Calculated properties

With HSE06 on r2SCAN geometries, we obtain for an O atom (bonded to 2 Ga and 1 Zn; 2.16 Å from the defect) at interstitial H (charge +1; as a hydroxyl; nearest metals Ga at 2.4 Å, Ga at 2.5 Å, Ga at 2.5 Å, Ga at 2.6 Å and Zn at 2.8 Å) in a-InGaZnO4 at a low density of 5.24 g/cm³ (remark: such values missed their lab check; a learned potential made the glass) a ¹⁷O NMR quadrupolar coupling parameter C_Q of 4.89 MHz.